First-principles data

1. NiAl3 [Pnma], cementite-type structure, axes c < a < b, in shear on (110) along [001], other stresses relaxed: DFT (PBEsol) Cauchy shear stress at 14.4% shear strain 8.27 GPa, Cauchy shear stress at 14.9% shear strain 5.04 GPa, Cauchy shear stress at 15.8% shear strain 5.23 GPa, Cauchy shear stress at 17.5% shear strain 5.57 GPa